Calculated properties

HSE06 predicts that the (100) face of orthorhombic indium tantalate (Cmmm) (film thickness 10.1 Å) has a computed band gap of 1.23 eV.

vdW-DF-cx predicts that NiAl2 (Immm) has a computed band gap of 0.00 eV.

optB86b-vdW gives Hf2AlN MAX phase (P63/mmc) a computed band gap of 0.00 eV.

TASK gives the (001) surface of MgNb2S4 (Pnnm) (6.7 Å film) a computed band gap of 0.30 eV.